{"compound": "tetragonal Ru₂MoSi", "space_group": "P4/mmm", "method": "r2SCAN+rVV10", "electronic density of states near the Fermi level (within about 0.2 eV) [states/eV per atom]": 0.544, "average electron speed at the Fermi level [10⁵ m/s]": 5.496}
{"compound": "YGaSi2", "space_group": "P4/mmm", "system": "on the lattice of YGaAl2", "method": "hybrid DFT (HSE06)", "electronic density of states near the Fermi level (within about 0.2 eV) [states/eV per atom]": 0.371}
{"compound": "orthorhombic tungsten diphosphide", "space_group": "Cmc2₁", "system": "strained +6.75% in shear between [010] and [100]", "method": "r2SCAN+SOC", "electronic density of states near the Fermi level (within about 0.2 eV) [states/eV per atom]": 0.170, "strain-induced change in total energy [meV/atom]": 28.55, "τ_shear [GPa]": 9.114}
{"compound": "trigonal Lu₃AsS₂", "space_group": "P3̄m1", "method": "DFT (r2SCAN)", "electronic density of states near the Fermi level (within about 0.2 eV) [states/eV per atom]": 0.332, "polarization-averaged intraband plasma energy [eV]": 5.249, "in-plane Drude plasma frequency [eV]": 5.410, "ħω_p,c [eV]": 4.911, "bulk resistivity × MFP, directional mean [10⁻¹⁶ Ω m²]": 15.04, "in-plane ρλ product [10⁻¹⁶ Ω m²]": 13.96}
{"compound": "tetragonal V₃B₂", "space_group": "P4/mbm", "method": "HISS", "electronic density of states near the Fermi level (within about 0.2 eV) [states/eV per atom]": 0.196}
{"compound": "orthorhombic Si₇C", "space_group": "Amm2", "method": "DFT (r2SCAN)", "electronic density of states near the Fermi level (within about 0.2 eV) [states/eV per atom]": 0.058}
{"compound": "orthorhombic Sn₃AgAu₄", "space_group": "Pmm2", "system": "[001] axis strained uniaxially by +2%", "method": "DFT (r2SCAN)", "electronic density of states near the Fermi level (within about 0.2 eV) [states/eV per atom]": 0.369, "strain-induced change in total energy [meV/atom]": 0.596, "uniaxial tensile stress (negative in compression) [GPa]": 0.361}
{"compound": "Li3Tl", "space_group": "Fm-3m", "system": "+1% biaxial strain in the (111) plane, other dimensions held", "method": "SCAN", "electronic density of states near the Fermi level (within about 0.2 eV) [states/eV per atom]": 0.366, "average electron speed at the Fermi level [10⁵ m/s]": 8.965, "strain-induced change in total energy [meV/atom]": 0.636, "mean in-plane stress σ∥ (positive = tensile) [GPa]": 0.672}
{"compound": "tetragonal CoCuSr₂Si₂", "space_group": "P4̄m2", "method": "r2SCAN+rVV10", "electronic density of states near the Fermi level (within about 0.2 eV) [states/eV per atom]": 0.476, "spin polarization near EF [%]": 1.94, "maximum local spin moment [Bohr magnetons]": 1.262}
{"compound": "tetragonal GaCuPd₄P", "space_group": "P4/mmm", "method": "DFT (r2SCAN)", "electronic density of states near the Fermi level (within about 0.2 eV) [states/eV per atom]": 0.434}
{"compound": "BaCaAu2Zn2", "space_group": "P-3m1", "method": "DFT-PBEsol", "electronic density of states near the Fermi level (within about 0.2 eV) [states/eV per atom]": 0.602, "Hill shear modulus [GPa]": 15.00, "Young's modulus (Voigt–Reuss–Hill average) [GPa]": 41.09, "single-crystal elastic constant C11 [GPa]": 90.49, "single-crystal elastic constant C12 [GPa]": 55.75, "single-crystal elastic constant C13 [GPa]": 39.09}
{"compound": "hexagonal Ti₄C₂SbTe", "space_group": "P6̄m2", "method": "DFT-PBEsol", "remark": "doubtful: the average over energy may be far from the value at the Fermi level itself, and can even change the other way", "electronic density of states near the Fermi level (within about 0.2 eV) [states/eV per atom]": 0.539}
{"compound": "trigonal In₂Au₂Sb", "space_group": "P3̄m1", "system": "[112̄0] axis strained uniaxially by -4.5%", "method": "hybrid DFT (HSE06)", "electronic density of states near the Fermi level (within about 0.2 eV) [states/eV per atom]": 0.344}
{"compound": "tetragonal Al₂ZnCuY", "space_group": "I4mm", "method": "r2SCAN+SOC", "electronic density of states near the Fermi level (within about 0.2 eV) [states/eV per atom]": 0.347}
{"compound": "monoclinic NbTaCTe₂", "space_group": "C2/m", "method": "rVV10", "electronic density of states near the Fermi level (within about 0.2 eV) [states/eV per atom]": 0.267, "Hill shear modulus [GPa]": 26.17, "Young's modulus (Voigt–Reuss–Hill average) [GPa]": 68.34, "ν (Hill average)": 0.306}
{"compound": "tetragonal Co₂ScYMg", "space_group": "I4̄m2", "method": "AM05", "electronic density of states near the Fermi level (within about 0.2 eV) [states/eV per atom]": 0.596}